Simulation summary

Crystal & Space group & System & Method & Remark & Result \\
\hline
Hf5 Ir1 & C2/m, No. 12 & - & HISS & - & computed E$_{gap}$ 0.00 eV \\
W3MoS7Te & P3m1 & - & DFT-LDA & doubtful: it includes the strain energy of another functional's geometry & ΔH$_{f}$ -0.92 eV atom⁻¹ \\
Al1 O4 Pt1 & I4$_{1}$md, No. 109 & - & OFR2 & - & density of electronic states g(E) within roughly 0.4 eV on either side of the Fermi level 0.453 states/eV per atom \\
InSbF6 & C2/m & +1.5% uniaxial strain along [100] & hybrid DFT (HSE06) & - & computed E$_{gap}$ 4.09 eV \\
FeSn4 & P4/mcc & +1.5% biaxial strain in the (001) plane, other dimensions held & DFT (PBEsol) & - & energy relative to the unstrained structure 4.194 meV per atom; mean biaxial stress (tension positive) 1.864 GPa \\
SnGeSe2 & R-3m & - & mBEEF & - & average volume per atom 24.5 Å³/atom \\
Zn2HgN6F6 & C2/m & - & rVV10 & - & ΔH$_{f}$ -1.22 eV atom⁻¹ \\
Cu3 Ni5 Sn4 Zr4 & P$\bar{4}$3m, No. 215 & on the lattice of Zr4Ni5Ag3Sn4 & DFT (r2SCAN) & - & average nearest-neighbor distance 2.788 Å; average Cu-site bond length (8 nearest neighbors) 2.811 Å \\
B1 C1 Co2 & P$\bar{6}$m2, No. 187 & - & DFT (PBEsol) & - & ΔH$_{f}$ 0.17 eV atom⁻¹ \\
Co1 Mn4 Ni3 Pd2 Pt2 & I4mm, No. 107 & on the lattice of Mn4Fe2Pd2CoNi3 & DFT (r2SCAN) & - & net magnetization 1.66 μB per atom \\
Be1 Ca1 O2 & I$\bar{4}$2d, No. 122 & +1.5% biaxial strain in the (001) plane & revTPSS & - & photon energy at which the absorption coefficient reaches 10 μm⁻¹ 5.656 eV; reflectivity R(λ = 589 nm) 10.53 %; RI at 589 nm 1.960; Im(ñ) at 589 nm 0.000; RI at 193 nm 2.547; Im(ñ) at 193 nm 0.687 \\
In3BN2P2 & P3m1 & - & DFT (r2SCAN) & - & ρ$_{calc}$ 5.414 g/cm3; average nearest-neighbor distance 2.047 Å; a 3.592 Å; length of lattice vector c 12.22 Å; average distance from the In site to its first coordination shell 2.193 Å \\
Hg2 Pb1 S1 Te2 & P3m1, No. 156 & - & DFT (PBEsol) & - & C$_{44}$ 12.55 GPa; Voigt-Reuss-Hill Poisson ratio ν$_{VRH}$ 0.323; longitudinal sound speed in the polycrystalline material 2.407 km/s; isotropic aggregate V$_{S}$ 1.230 km/s; θ$_{D}$^el 128.7 K \\
Si4CSn2Ge & P1 & - & DFT (PBEsol) & - & computed E$_{gap}$ 0.00 eV \\
CuGeO3 & P21/c & -1.5% biaxial strain in the (001) plane & PET-OMAD-S (machine-learned potential) & - & energy relative to the unstrained structure 3.326 meV per atom; mean biaxial stress (tension positive) -3.531 GPa \\
MgV2ZrO6 & R3 & spins alternating (10-10) planes & TASK & - & maximum site-projected spin moment 1.934 μ_B \\